Simulation summary

ordered HgS0.5Te0.5 (I-42d, no. 122), neutral Te antisite on the Hg site, 32 atoms per supercell
functional: r2SCAN
remark: doubtful: the moment doesn't fit the electron count, so bands are partly filled on this k-mesh
total magnetization of the cell: 0.667 μ_B
max. atomic spin moment ms: 0.201 μ_B

NaPbIrH6 (F-43m, no. 216), Ni replacing Ir, 1 out of 4
functional: AM05
remark: doubtful
total magnetization of the cell: 0.407 μ_B
max. atomic spin moment ms: 0.122 μ_B

MnTeMoO6, N replacing O (3-fold site) in a sheet, 1 out of 24
functional: PBEsol
remark: not the ground state
total magnetization of the cell: 19 μ_B
max. atomic spin moment ms: 4.149 μ_B

Li3CuCl4 (R3m), Te substituting for Cl (site 4 of 4), 1 in 16
functional: TASK
total magnetization of the cell: 1 μ_B
max. atomic spin moment ms: 0.244 μ_B

In4Al2NP5 (Pm), Si substituting for P (site 4 of 5), 1 in 10
functional: SCAN+rVV10
remark: doubtful: the moment doesn't fit the electron count, so bands are partly filled on this k-mesh
total magnetization of the cell: 0.704 μ_B
max. atomic spin moment ms: 0.126 μ_B

K4CdBr6 (R-3c, no. 167), neutral native K interstitial, 44 atoms per supercell
functional: PBEsol
remark: doubtful: the moment doesn't fit the electron count, so bands are partly filled on this k-mesh
total magnetization of the cell: 0.750 μ_B
max. atomic spin moment ms: 0.300 μ_B

Ge2As2Te5 (P-3m1), Nb substituting for As, 1 in 8
functional: rev-vdW-DF2
total magnetization of the cell: 1.995 μ_B
max. atomic spin moment ms: 1.135 μ_B

H6AlO4I (C2/c, no. 15), Te replacing I, 1 out of 4
functional: r2SCAN
total magnetization of the cell: 1 μ_B
max. atomic spin moment ms: 0.448 μ_B

Föppl-structure LiO, Zn replacing Li (site 1 of 2), 1 out of 36
functional: PBEsol
total magnetization of the cell: 0.926 μ_B
max. atomic spin moment ms: 0.063 μ_B

24R-SiC (R3m, no. 160), Cu replacing Si (site 5 of 8), 12.5% Cu substitution
functional: PBEsol
remark: doubtful
total magnetization of the cell: 0.114 μ_B
max. atomic spin moment ms: 0.031 μ_B

InAl4BAs6 (P3m1, no. 156), Ti replacing In, 1 out of 4
functional: PBE0-1/3
remark: doubtful: the k-mesh, or the interpolation on it, may be too coarse
total magnetization of the cell: 0.500 μ_B
max. atomic spin moment ms: 0.542 μ_B

double perovskite MgLa2GeO6, Mo replacing Mg, 1 out of 4
functional: r2SCAN
total magnetization of the cell: 2 μ_B
max. atomic spin moment ms: 1.259 μ_B

RhGaSe3, Zn replacing Ga in a sheet, 1 out of 4
functional: vdW-DF2
remark: doubtful: a missing or small moment may come from starting with too little spin, or none
total magnetization of the cell: 0.000 μ_B
max. atomic spin moment ms: 0.000 μ_B

LaRuSbO6 (P312, no. 149), Fe replacing Ru, 1 out of 6
functional: PBEsol
total magnetization of the cell: 16 μ_B
max. atomic spin moment ms: 3.905 μ_B

brownmillerite-type Sr2In2O5, P replacing O (site 1 of 3), 1 out of 20
functional: Hartree-Fock
total magnetization of the cell: 1 μ_B
max. atomic spin moment ms: 0.416 μ_B

enargite-type Cu3PS4, Cr replacing Cu (site 1 of 2), 16.7% Cr substitution
functional: LDA
total magnetization of the cell: 5 μ_B
max. atomic spin moment ms: 3.592 μ_B

FrRb3Te2 (P-4m2, no. 115), I replacing Te, 1 out of 8
functional: r2SCAN
remark: doubtful
total magnetization of the cell: 0.246 μ_B
max. atomic spin moment ms: 0.008 μ_B

BaLa2SnO6 (P21/c, no. 14), vanadium replacing Sn, 1 out of 4
functional: PBEsol
total magnetization of the cell: 1 μ_B
max. atomic spin moment ms: 0.805 μ_B

zinc-blende AlP (F-43m, no. 216), Se replacing Al, 1 out of 27
functional: PBEsol
remark: doubtful
total magnetization of the cell: 0.238 μ_B
max. atomic spin moment ms: 0.033 μ_B

lacunar spinel Mo4GaS8 (F-43m, no. 216), Se replacing S (3-fold site), 3.12% Se substitution
functional: HSE06
total magnetization of the cell: 3.999 μ_B
max. atomic spin moment ms: 0.262 μ_B

AgCrP2S6 (P2/c, no. 13), Hg replacing Ag, 1 out of 4
functional: r2SCAN
remark: not the ground state
total magnetization of the cell: 11 μ_B
max. atomic spin moment ms: 2.745 μ_B

Mg3Pb3P2TeO14 (P321, no. 150), F replacing O (site 3 of 3), 1 out of 28
functional: PBEsol
total magnetization of the cell: 1 μ_B
max. atomic spin moment ms: 0.153 μ_B

reidite (ZrSiO4) (I41/a), Li substituting for Si, 1 in 4
functional: PBEsol
total magnetization of the cell: 3 μ_B
max. atomic spin moment ms: 0.432 μ_B

Ba3SrTa2O9 (P-3m1), Zn substituting for Ta, 1 in 4
functional: PBEsol
total magnetization of the cell: 2.999 μ_B
max. atomic spin moment ms: 0.560 μ_B

zinc-blende HgSe, Co replacing Hg, 12.5% Co substitution
functional: r2SCAN
total magnetization of the cell: 2.969 μ_B
max. atomic spin moment ms: 2.457 μ_B

Ti2HgCl4 (P-1, no. 2), S replacing Cl (site 2 of 2), 1 out of 16
functional: LDA
remark: doubtful: a missing or small moment may come from starting with too little spin, or none
total magnetization of the cell: 0.000 μ_B
max. atomic spin moment ms: 0.000 μ_B

Ba3SiO5 (I4/mcm, no. 140), Au replacing Si, 1 out of 4
functional: r2SCAN-L
total magnetization of the cell: 1.001 μ_B
max. atomic spin moment ms: 0.201 μ_B

Mg2CdZnO4 (P-4m2, no. 115), Ag replacing Zn, 1 out of 8
functional: r2SCAN+D3(BJ)
total magnetization of the cell: 1 μ_B
max. atomic spin moment ms: 0.354 μ_B

Ba4As2ClI (P2/m), S substituting for Cl, 1 in 4
functional: r2SCAN
total magnetization of the cell: 1 μ_B
max. atomic spin moment ms: 0.368 μ_B

GaSe (P-6m2, no. 187), Li replacing Se (site 1 of 2), 1 out of 16
functional: r2SCAN+D3(BJ)
remark: doubtful
total magnetization of the cell: 1 μ_B

Y6ScInN8 (P2/m, no. 10), C replacing N (site 4 of 4), 6.25% C substitution
functional: PBEsol
remark: doubtful: the moment doesn't fit the electron count, so bands are partly filled on this k-mesh
total magnetization of the cell: 0.550 μ_B
max. atomic spin moment ms: 0.141 μ_B

Ca3SbBr3 (Pm-3m, no. 221), Sn replacing Sb, 1 out of 4
functional: PBEsol+SOC
remark: doubtful: the moment doesn't fit the electron count, so bands are partly filled on this k-mesh
total magnetization of the cell: 0.754 μ_B
max. atomic spin moment ms: 0.180 μ_B
maximum absolute site-resolved orbital moment m_orb: 0.095 μ_B